O6 Te2 Th1 (P2$_1$/c, no. 14); r2SCAN; ρ 6.61 g/cm³; formation energy with respect to competing phases -32 meV/atom; cohesive energy per atom 5.19 eV atom⁻¹ [experimental value: O6 Te2 Th1 (cubic): density 5.95 g/cm³ (X-ray density, powder X-ray diffraction)]
Au1 La1 O2 (P6$_3$/mmc, no. 194); r2SCAN; ρ 7.88 g/cm³; formation energy with respect to competing phases 62 meV/atom; cohesive energy per atom 5.63 eV atom⁻¹
CsAg3Te3 (C2/m); r2SCAN; ρ 6.15 g/cm³; formation energy with respect to competing phases 20 meV/atom; cohesive energy per atom 2.70 eV atom⁻¹
Cd4 K3 Pt4 (I$\bar{4}$3m, no. 217); r2SCAN; ρ 7.86 g/cm³; formation energy with respect to competing phases 25 meV/atom; cohesive energy per atom 2.99 eV atom⁻¹; D(E$_F$) 0.36 per eV per atom
LiSr4CuO4(CO3)2 (Amm2); r²SCAN+rVV10; ρ 4.43 g/cm³; formation energy with respect to competing phases 83 meV/atom; cohesive energy per atom 5.51 eV atom⁻¹
Ga1 Mn2 Pd4 Sb1 (P4/mmm, no. 123); r2SCAN; ρ 9.66 g/cm³; formation energy with respect to competing phases 39 meV/atom; cohesive energy per atom 4.05 eV atom⁻¹; D(E$_F$) 0.35 per eV per atom
Si1 Te1 (P$\bar{3}$m1, no. 164); r²SCAN+rVV10; ρ 5.01 g/cm³; formation energy with respect to competing phases 133 meV/atom; cohesive energy per atom 3.61 eV atom⁻¹; D(E$_F$) 0.07 per eV per atom
Bi1 C1 Lu2 (P6$_3$/mmc, no. 194); r2SCAN; ρ 11.34 g/cm³; formation energy with respect to competing phases -34 meV/atom; cohesive energy per atom 5.39 eV atom⁻¹; D(E$_F$) 0.23 per eV per atom
Rb2Fe2TiMo6O24 (P-1); r²SCAN+U; ρ 3.74 g/cm³; formation energy with respect to competing phases 0 meV/atom
Fe2 Ge2 Y1 (I4/mmm, no. 139); revTPSS; ρ 7.31 g/cm³; D(E$_F$) 0.42 per eV per atom
Rh2 Sr1 (Fd$\bar{3}$m, no. 227); r²SCAN+rVV10; ρ 8.68 g/cm³; formation energy with respect to competing phases -70 meV/atom; cohesive energy per atom 4.77 eV atom⁻¹; D(E$_F$) 0.77 per eV per atom [experimental value: density 8.605 g/cm³ (Cu2Mg type (C15))]
Ag1 Se1 (C2/m, no. 12); optB86b-vdW; ρ 6.59 g/cm³; formation energy with respect to competing phases 83 meV/atom; D(E$_F$) 0.22 per eV per atom
Al3 Tm2 (Fdd2, no. 43); r2SCAN; ρ 6.47 g/cm³; formation energy with respect to competing phases 54 meV/atom; D(E$_F$) 0.66 per eV per atom
Ga2Te5 (C2/m); rev-vdW-DF2; ρ 5.80 g/cm³; formation energy with respect to competing phases 5 meV/atom [experimental value: Ga2Te5 (tetragonal, I4/m): density 5.85 g/cm³ (single crystal, directly measured density)]
Cd2 Ge1 P4 Sn1 (I$\bar{4}$, no. 82); r²SCAN+rVV10; ρ 4.73 g/cm³; formation energy with respect to competing phases 4 meV/atom; cohesive energy per atom 3.20 eV atom⁻¹
Ag1 As1 Sr1 (P6$_3$/mmc, no. 194); r2SCAN; ρ 6.01 g/cm³; formation energy with respect to competing phases -62 meV/atom; cohesive energy per atom 3.43 eV atom⁻¹
As2 B1 K3 (C2/c, no. 15); r2SCAN; ρ 2.48 g/cm³; formation energy with respect to competing phases -27 meV/atom; cohesive energy per atom 2.92 eV atom⁻¹ [experimental value: density 2.464 g/cm³ (monoclinic, calculated from X-ray cell)]
In1 Mo2 N1 (P6$_3$/mmc, no. 194); r2SCAN; ρ 8.80 g/cm³; formation energy with respect to competing phases 235 meV/atom; cohesive energy per atom 4.67 eV atom⁻¹; D(E$_F$) 0.58 per eV per atom
N1 V3 Zn2 (P4$_1$32, no. 213); r2SCAN; ρ 7.13 g/cm³; formation energy with respect to competing phases -40 meV/atom; cohesive energy per atom 4.27 eV atom⁻¹; D(E$_F$) 0.27 per eV per atom
Be2GeSiAs4 (I-4); r2SCAN; ρ 4.48 g/cm³; formation energy with respect to competing phases 0 meV/atom; cohesive energy per atom 3.71 eV atom⁻¹
K1 La1 Nb1 O6 Ti1 (F$\bar{4}$3m, no. 216); r2SCAN; ρ 5.53 g/cm³; formation energy with respect to competing phases 40 meV/atom; cohesive energy per atom 6.45 eV atom⁻¹; D(E$_F$) 0.22 per eV per atom
antiperovskite Mn$_4$N (Pm$\bar{3}$m, no. 221); r2SCAN; ρ 6.19 g/cm³; formation energy with respect to competing phases -17 meV/atom; cohesive energy per atom 3.85 eV atom⁻¹; D(E$_F$) 0.44 per eV per atom [experimental value: density 6.789 g/cm³ (X-ray density)]
Mo2 Nb7 (Immm, no. 71); r2SCAN; ρ 8.92 g/cm³; formation energy with respect to competing phases 6 meV/atom; cohesive energy per atom 6.29 eV atom⁻¹; D(E$_F$) 1.11 per eV per atom
Ga3 Sc4 Zn1 (R$\bar{3}$m, no. 166); r2SCAN; ρ 5.09 g/cm³; formation energy with respect to competing phases 31 meV/atom; cohesive energy per atom 3.86 eV atom⁻¹; D(E$_F$) 0.45 per eV per atom
Li2ZnSnS4 (Pmn21); r2SCAN; ρ 3.18 g/cm³; formation energy with respect to competing phases -18 meV/atom; cohesive energy per atom 3.49 eV atom⁻¹ [experimental value: Li2ZnSnS4 (phase not stated): density 3.173 g/cm³ (calculated from X-ray cell)]
vacancy-ordered double perovskite Cs$_2$TcCl$_6$; r²SCAN+rVV10; ρ 3.65 g/cm³; formation energy with respect to competing phases -177 meV/atom; cohesive energy per atom 3.58 eV atom⁻¹
Ba1 Cu1 Si1 Te3 (Pc, no. 7); r2SCAN; ρ 5.26 g/cm³; formation energy with respect to competing phases 9 meV/atom; cohesive energy per atom 3.70 eV atom⁻¹ [experimental value: Ba1 Cu1 Si1 Te3 (monoclinic): density 5.444 g/cm³ (from X-ray cell)]
Cu1 Hf5 Sb3 (P6$_3$/mcm, no. 193); r2SCAN; ρ 12.16 g/cm³; formation energy with respect to competing phases -22 meV/atom; cohesive energy per atom 5.36 eV atom⁻¹; D(E$_F$) 0.42 per eV per atom
gamma-GaSe (R3m); r²SCAN+D4; ρ 5.01 g/cm³; formation energy with respect to competing phases -92 meV/atom [experimental value: GaSe (hexagonal): density 5.03 g/cm³ (300 K)]
Hf1 N4 Sc3 (Pm$\bar{3}$m, no. 221); r2SCAN; ρ 6.75 g/cm³; formation energy with respect to competing phases -1 meV/atom; cohesive energy per atom 6.88 eV atom⁻¹; D(E$_F$) 0.14 per eV per atom
Co1 La5 Pb3 (P6$_3$/mcm, no. 193); r2SCAN; ρ 7.88 g/cm³; formation energy with respect to competing phases 81 meV/atom; cohesive energy per atom 4.24 eV atom⁻¹; D(E$_F$) 0.47 per eV per atom
Ti3NbO8 (P2/m); r2SCAN; ρ 4.69 g/cm³; formation energy with respect to competing phases 15 meV/atom; cohesive energy per atom 6.78 eV atom⁻¹; D(E$_F$) 0.39 per eV per atom